Calculated properties

Ba3ZnNi2O6 [No. 5] by rigid-ion Morse (force field) => B0 75 GPa
Y3AsS2 [No. 71] by PBEsol => B0 95 GPa
In2Al3P2As3 [C2] by PBEsol => B0 71 GPa
Zn3SnSe4 [No. 121] by PET-OMAD-S (machine-learned potential) (remark: doubtful: the cell is unstable against strain in DFT) => B0 53 GPa
CuGaTe2 [P3m1] by r2SCAN => B0 51 GPa; vs experiment: CuGaTe2 (chalcopyrite, I-42d): bulk modulus 44 GPa
Ti2FePt [P4/mmm] by PBEsol => B0 209 GPa
CoCu [No. 166] by PBEsol => B0 202 GPa
Cd2Hg2Mg3Zn3Se10 [No. 6] by PET-OMAD-S (machine-learned potential) => B0 52 GPa
Pt4Cu2InGa [No. 139] by PBEsol => B0 207 GPa
Mg3HgTe3Se [R3m] by PET-OMat-S (machine-learned potential) => B0 35 GPa
In2GaAlSe6 [No. 15] by SevenNet-0+D3(BJ) (machine-learned potential) => B0 37 GPa
ScIn2Al2N5 [Cm] by PBEsol => B0 160 GPa
Al2SbP [No. 115] by PBEsol+D3(BJ) => B0 72 GPa
KTl2Br3 [No. 71] by PBEsol => B0 19 GPa
ZrPtSe4 [No. 12] by PET-MAD-S 1.6+D3(BJ) (machine-learned potential) => B0 32 GPa
Cu6Zn5Al [No. 65] by PET-MAD-S 1.6 (machine-learned potential) => B0 117 GPa